Computed values

| Compound | Case | Method | Remark | Activation barrier from the adsorbed state [eV] | Apparent barrier referenced to separated reactants [eV] | Activation energy of the reverse reaction [eV] | max(Ej − Ei) over all states i and later states j of the reaction path [eV] |
|---|---|---|---|---|---|---|---|
| H-covered Ge(001)-2×1 | reaction SnCl2(g) + H* → SnHCl2* (insertion in a surface bond) at a surface Ge atom, 2.56 nm² cell | HSE06-D3(BJ)//r²SCAN+rVV10 | not checked against measurements; a lower path may exist | 1.48 | 0.55 | 1.41 | 1.48 |